Calculated properties

Task: estimate the HSE06+BSE result for Sr3Sc2O6 in I4/mmm (-2.4% biaxial strain in the (001) plane).
Answer: Eb^exc of the direct-exciton ground state 0.715 eV and index of refraction at 589 nm (excitons included) 1.979

Q: What does G0W0+BSE give for Na3LiB2F10 in C2/m?
A: The Eb^exc of the direct-exciton ground state is 2.272 eV, the energy of the first bright exciton is 9.425 eV and the index of refraction at 589 nm (excitons included) is 1.304.

Q: What does HSE06+BSE give for Sr₂ZrTiO₆ in Pm?
A: The Eb^exc of the direct-exciton ground state is 1.892 eV, the energy of the first bright exciton is 4.032 eV and the index of refraction at 589 nm (excitons included) is 1.940.

Task: estimate the HSE06+BSE result for strontium carbonate in R3m (-0.75% biaxial strain in the (11-20) plane).
Answer: Eb^exc of the direct-exciton ground state 2.170 eV and index of refraction at 589 nm (excitons included) 1.765
Experiment gives unstrained SrCO3 (aragonite type, Pnma) a refractive index of 1.62 (average over the principal directions).

Q: What does G0W0+BSE give for LaBr₂Cl in Cmcm (remark: doubtful)?
A: The Eb^exc of the direct-exciton ground state is 0.884 eV, the energy of the first bright exciton is 5.040 eV and the index of refraction at 589 nm (excitons included) is 1.924.

Q: What does G0W0+BSE give for RbC₂N₂Br in C2/m (-1.5% biaxial strain in the (001) plane)?
A: The Eb^exc of the direct-exciton ground state is 3.051 eV, the energy of the first bright exciton is 6.261 eV and the index of refraction at 589 nm (excitons included) is 1.566.

Q: What does HSE06+BSE give for beta-beryllium monoxide (+1% uniaxial strain along [110])?
A: The Eb^exc of the direct-exciton ground state is 0.734 eV and the index of refraction at 589 nm (excitons included) is 1.754.
Experiment gives unstrained BeO (hexagonal, P63mc) a refractive index of 1.72 (at 589 nm). Experiment gives unstrained BeO (wurtzite, P63mc) an exciton binding energy of 175 meV.

Q: What does HSE06+BSE give for CaBr2 in R-3m (remark: doubtful: the reference from which the result counts may be unsound)?
A: The Eb^exc of the direct-exciton ground state is 0.615 eV.

Task: estimate the HSE06+BSE result for Ti₃SnO₈ in P4̄3m.
Answer: Eb^exc of the direct-exciton ground state 0.450 eV, energy of the first bright exciton 3.635 eV and index of refraction at 589 nm (excitons included) 2.703

Task: estimate the HSE06+BSE result for SrO3 in Aea2.
Answer: Eb^exc of the direct-exciton ground state 2.543 eV

Q: What does HSE06+BSE give for yttrium orthoniobate in P2/c?
A: The Eb^exc of the direct-exciton ground state is 1.068 eV, the energy of the first bright exciton is 4.789 eV and the index of refraction at 589 nm (excitons included) is 2.229.

Q: What does HSE06+BSE give for CsRbCaBr₄ in I4mm?
A: The Eb^exc of the direct-exciton ground state is 0.850 eV, the energy of the first bright exciton is 4.679 eV and the index of refraction at 589 nm (excitons included) is 1.850.

Task: estimate the HSE06+BSE result for SrCa₂F₆ in P3̄1m.
Answer: Eb^exc of the direct-exciton ground state 1.589 eV, energy of the first bright exciton 7.228 eV and index of refraction at 589 nm (excitons included) 1.488

Task: estimate the HSE06+BSE result for La₂InFeO₆ in R3̄ (remark: not the ground state; doubtful).
Answer: Eb^exc of the direct-exciton ground state 0.937 eV, energy of the first bright exciton 3.758 eV and index of refraction at 589 nm (excitons included) 2.148

Task: estimate the HSE06+BSE result for ferroelectric LiNbO3 in R3c (+1% biaxial strain in the (0001) plane, other dimensions held).
Answer: Eb^exc of the direct-exciton ground state 0.714 eV, energy of the first bright exciton 4.530 eV and index of refraction at 589 nm (excitons included) 2.355
As measured, unstrained LiNbO3 (R3c) has a refractive index of 2.2 (at 1060 nm, 298 K).

Q: What does HSE06+BSE give for CsKZrF₆ in P312?
A: The Eb^exc of the direct-exciton ground state is 3.856 eV, the energy of the first bright exciton is 6.037 eV and the index of refraction at 589 nm (excitons included) is 1.492.

Q: What does HSE06+BSE give for CuAgAl₂C₂O₂Cl₈ in P1 (-0.75% uniaxial strain along [010])?
A: The Eb^exc of the direct-exciton ground state is 3.071 eV and the energy of the first bright exciton is 3.632 eV.

Q: What does HSE06+BSE give for Sn3SiO8 in P3?
A: The Eb^exc of the direct-exciton ground state is 1.312 eV, the energy of the first bright exciton is 3.159 eV and the index of refraction at 589 nm (excitons included) is 1.714.

Q: What does HSE06+BSE give for LiH₃N₃C₃O₃Cl in R3m?
A: The Eb^exc of the direct-exciton ground state is 3.355 eV, the energy of the first bright exciton is 5.148 eV and the index of refraction at 589 nm (excitons included) is 1.777.

Task: estimate the HSE06+BSE result for hafnium zirconate in P4̄m2.
Answer: Eb^exc of the direct-exciton ground state 0.423 eV, energy of the first bright exciton 5.413 eV and index of refraction at 589 nm (excitons included) 2.320

Task: estimate the HSE06+BSE result for bismuth orthophosphate in Cmcm (at 8 GPa).
Answer: Eb^exc of the direct-exciton ground state 0.469 eV, energy of the first bright exciton 5.032 eV and index of refraction at 589 nm (excitons included) 2.166

Q: What does HSE06+BSE give for Ra₂YAsO₆ in Fm3̄m?
A: The Eb^exc of the direct-exciton ground state is 0.784 eV and the index of refraction at 589 nm (excitons included) is 2.095.

Task: estimate the HSE06+BSE result for Na₂SrPbCl₆ in R3 (+3.38% shear strain between [11-20] and [1-100]).
Answer: Eb^exc of the direct-exciton ground state 1.073 eV, energy of the first bright exciton 4.311 eV and index of refraction at 589 nm (excitons included) 1.962

Q: What does HSE06+BSE give for HfTiO4 in I41/amd?
A: The Eb^exc of the direct-exciton ground state is 0.497 eV and the index of refraction at 589 nm (excitons included) is 2.246.
As measured, HfTiO4 (orthorhombic, Pbcn) has a refractive index of 2.2 (film, at 550 nm, annealed, XPS Hf:Ti 0.38:0.62).

Q: What does HSE06+BSE give for MgSc2SiO6 in I4/m?
A: The Eb^exc of the direct-exciton ground state is 0.456 eV and the index of refraction at 589 nm (excitons included) is 2.244.

Q: What does HSE06+BSE give for RbBrF₂ in R3̄m?
A: The Eb^exc of the direct-exciton ground state is 3.774 eV and the energy of the first bright exciton is 3.233 eV.

Task: estimate the HSE06+BSE result for RbScZnBr3Cl3 in P1.
Answer: Eb^exc of the direct-exciton ground state 1.254 eV, energy of the first bright exciton 3.264 eV and index of refraction at 589 nm (excitons included) 1.974

Task: estimate the HSE06+BSE result for RbKHgO₂ in I4mm.
Answer: Eb^exc of the direct-exciton ground state 1.700 eV and energy of the first bright exciton 2.665 eV

Task: estimate the HSE06+BSE result for SrGeF6 in Fm-3m.
Answer: Eb^exc of the direct-exciton ground state 3.216 eV, energy of the first bright exciton 6.417 eV and index of refraction at 589 nm (excitons included) 1.418

Q: What does HSE06+BSE give for Cs₂LiAlCl₆ in Fm3̄m?
A: The Eb^exc of the direct-exciton ground state is 0.868 eV and the index of refraction at 589 nm (excitons included) is 1.871.

Q: What does HSE06+BSE give for boron nitride in Fmm2?
A: The Eb^exc of the direct-exciton ground state is 0.722 eV, the energy of the first bright exciton is 5.069 eV and the index of refraction at 589 nm (excitons included) is 2.204.
As measured, BN (hBN, P63/mmc) has an exciton binding energy of 149 meV (single crystal, optical absorption and cathodoluminescence). As measured, BN (zincblende, F-43m) has a refractive index of 2.1.

Q: What does HSE06+BSE give for zinc metavanadate in Amm2 (at 8 GPa)?
A: The Eb^exc of the direct-exciton ground state is 1.163 eV and the energy of the first bright exciton is 2.333 eV.